formula  case  method  remark  indium 3d core-level binding energy minus its mean value in the film without defects [eV]
amorphous InGaZnO4 (cooled at 270 K/ps)  In atom (with a share of the trapped electrons; neighbours O at 2.07, 2.20, 2.33 and 2.39 Å; nearest metal In at 2.76 Å; 3.21 Å from the defect) at interstitial H (charge -1; as a hydroxyl; nearest metals In at 2.5 Å, In at 2.5 Å, In at 2.8 Å, Zn at 2.8 Å and In at 3.0 Å)  r²SCAN ΔSCF  not checked against measurements; a learned potential made the glass; metals trap two of the electrons, and in HSE06 such forms are almost never as stable as charge +1; without the cell's charged background, about 0.2 eV higher per unit of positive charge  -0.32
amorphous In-Ga-Zn oxide (In:Ga:Zn = 10:1:1)  In atom (with a share of the trapped electrons; neighbours O at 2.06, 2.14 and 2.19 Å; nearest metal In at 3.07 Å; 3.76 Å from the defect) at interstitial H (charge -1; as a hydroxyl; nearest metals In at 2.6 Å, In at 2.7 Å, In at 2.7 Å, In at 2.8 Å and In at 2.9 Å)  HSE06 ΔSCF on r²SCAN geometries  not checked against measurements; a learned potential made the glass; it may ionize in a larger cell; metals trap two of the electrons, and in HSE06 such forms are almost never as stable as charge +1; without the cell's charged background, about 0.2 eV higher per unit of positive charge  -0.34